Simulation summary

LiN4Ta2U [P2/m]; r2SCAN; net magnetic moment: 0.00 μB per atom
GaNiY2 [P4/mmm]; r2SCAN; net magnetic moment: 0.00 μB per atom